First-principles data

Task: estimate the HSE06 hybrid DFT result for monoclinic Al2In4NSbAs4 in Pm.
Answer: energy of mixing from In4Al2NSb5 and In4Al2NAs5 in the Pm structure 22.88 meV/atom